- Ra2LaMoO6 (space group Fm-3m): PBEsol+U+SOC density of states within about 0.2 eV of the Fermi level 0.397 states/eV per atom